Calculated properties

At the r2SCAN level, Cr substituting for Si in CoNiSi (space group Pnma) (1 in 8) (remark: doubtful: it includes the strain energy of another functional's geometry) shows a substitution energy of 2.41 eV.
According to HSE06, nitrogen-site silicon (Si_N) (next to 3 Mg and 2 Ta) in Mg2TaN3 (space group #15) (1 in 24) (remark: doubtful) has a calculated widest gap near the Fermi level of 0.885 eV.
At the MS-PBEl level, W substituting for Zr (site 1 of 2) in ScHfZr6 (space group P-6m2) (1 in 18) (remark: doubtful: it includes the strain energy of another functional's geometry) shows a substitution energy of 1.38 eV.
According to PBEsol, Mn substituting for Cr in HfCrN (space group P4/nmm) (1 in 8) has a density of states within about 0.4 eV of the Fermi level of 0.490 states/eV per atom, a spin polarisation near the Fermi level of 0.40 %, a net spin moment of the cell of 0.407 μB and a largest spin moment on one atom of 0.421 μB.
At the WC level, the (10-10) surface of CoPt5 (space group P-62m) (16.4 Å film) shows a density of states within about 0.2 eV of the Fermi level of 1.597 states/eV per atom, a spin polarisation near the Fermi level of -27.60 % and a largest spin moment on one atom of 2.092 μB.
According to HISS, Sc4PdIn3 (space group P4/mmm) has a density of states within about 0.4 eV of the Fermi level of 0.506 states/eV per atom.
According to LDA, the (11-20) face of Ru3Co2Ni (space group #156) (6.6 Å film) (remark: doubtful: it includes the strain energy of another functional's geometry) has a surface energy of 3.58 J/m².
According to PBEsol, the (311) surface of Ag (space group Fm-3m) (12.2 Å film) has a density of states within about 0.2 eV of the Fermi level of 0.269 states/eV per atom.
According to r2SCAN, titanium triselenide (space group #11) has a calculated band gap of 0.16 eV.
According to HSE06, LiZrPdAl (space group #216) has a calculated widest gap near the Fermi level of 1.086 eV and a calculated gap between filled and empty levels of 1.086 eV.
According to PET-OMat-S (machine-learned potential), tin-site aluminum (Al_Sn) (site 1 of 2) in Ge3Sn2SiN8 (space group #6) (1 in 4) has a substitution energy of -2.88 eV.
According to HSE06, Ga substituting for Ge in ScRu2Ge2 (space group I4/mmm) (10% Ga) has a density of states within about 0.4 eV of the Fermi level of 0.345 states/eV per atom.